Simulation summary

IrSSb (Pca21, No. 29) (start: r²SCAN, carriers: electrons) was studied in G0W0 from r²SCAN, where its electron effective mass m* from single-shot GW along the axis of smallest mass equals 0.58 m0, its G₀W₀ conduction-band effective mass in the heavy-mass direction equals 0.67 m0, its assured electron density-of-states effective mass (G0W0) equals 0.58 m0, its electron complexity factor (G0W0) equals 0.9 and its assured electron complexity factor (G0W0) equals 0.9.